r²SCAN+D3(BJ)-ATM gives tetragonal Th$_2$In [I4/mcm] an atomic volume of 30.4 Å^3/atom. PBE gives hexagonal BaPtIn [P-6m2] a ΔH$_f$ of -0.67 eV atom⁻¹. rVV10 predicts that trigonal ordered WS$_{0.75}$Te$_{1.25}$ [P3m1] has a c$_{44}$ of 16.46 GPa. MACE-MPA-0 (machine-learned potential) predicts that trigonal Cd$_4$Hg$_2$SeTe$_5$ [P3m1] has a c$_{44}$ of 10.40 GPa.